Simulation summary

When an ultrathin sheet of Sb₂OTe₂ (C2/m) (1 layer) is calculated with hybrid DFT (HSE06), the electron affinity is 3.59 eV.

Experimentally, SnSe2 (P-3m1) has an electron affinity of 5.18 eV (n-type). When an ultrathin sheet of 1T-tin(IV) selenide (P3̄m1) (4 layers) is calculated with HSE03, the electron affinity is 5.23 eV.

When CdSnAs2 (I-42d) is measured, the electron affinity is 4.9 eV. We ran DFT (r2SCAN) on cadmium tin diarsenide (112̄0) (R3̄m) (4.0 Å film) and found that its electron affinity is 3.91 eV.

When the (11-20) surface of Hg2PBr (R3m) (4.3 Å film) is calculated with DFT (LDA), the electron affinity is 3.69 eV.

We ran DFT-PBE on Ag₃LiCl₄ (100) (C2/m) (6.4 Å film) and found that its electron affinity is 3.85 eV.

When AlInSc₂N₄ (010) (C2/m) (4.8 Å film) is calculated with DFT-PBE, the electron affinity is 3.54 eV.

When a neutral S-on-Se antisite (site 1 of 2) in a sheet of Hf3S4Se2 (27-atom cell) is calculated with hybrid DFT (HSE06), the electron affinity is 4.75 eV.

When an ultrathin sheet of tetradymite-type Sb₂SeTe₂ (R3̄m) (3 layers) is calculated with DFT (LDA), the electron affinity is 4.71 eV.